crystal & space group & case & functional & remark & result \\
\hline
Zr₃ScCo₈Al₄ & Pm3̄m, no. 221 & - & MACE-MPA-0 (machine-learned potential) & - & mixing enthalpy with respect to Pm3̄m ZrCo₂Al and Pm3̄m ScCo₂Al -21.69 meV/atom; Poisson's ratio νH in the Hill approximation 0.320; polycrystalline longitudinal elastic wave velocity vl 6.017 km s⁻¹; aggregate shear-wave velocity VS 3.096 km s⁻¹; elastic Debye temperature θD 430.9 K \\
In₇AlP₂Sb₆ & Pm, no. 6 & substitutional Mg on the In site (site 3 of 7), substitution level 1/14 & AM05 & doubtful: it includes the strain energy of another functional's geometry & substitutional energy 0.04 eV \\
LuMn2Ge2 & I4/mmm & (100) surface, 7.7 Å film & HSE06 hybrid DFT & - & calculated E_gap 0.00 eV \\
PbSnSSe & Cm, no. 8 & substitutional Al on the Sn site (5-fold site), substitution level 1/6 & HSE06 hybrid DFT & - & calculated widest band gap in the vicinity of the Fermi level 1.028 eV; calculated HOMO-LUMO energy gap ΔEHL 0.000 eV \\
ScRuNiSi₂ & I4̄m2, no. 119 & (100) face, 7.7 Å thick layer & HSE12s & - & calculated E_gap 0.00 eV \\
Ba₂Cu₂SSe₂ & C2/m, no. 12 & substitutional Pb on the Cu site, substitution level 1/8 & r2SCAN meta-GGA & - & avg. dopant–NN distance (6 neighbors) 3.001 Å; relative change in volume per atom 5.604 % \\
Cu₃SbSe₄ & P4̄3m, no. 215 & - & HSE06 hybrid DFT & - & electronic density of states near the Fermi level (within about 0.4 eV) 0.190 states/eV per atom \\
In₃Se₄ & C2/m, no. 12 & (110) face, 11.4 Å thick layer & r2SCAN meta-GGA & - & specific surface energy 0.24 J/m² \\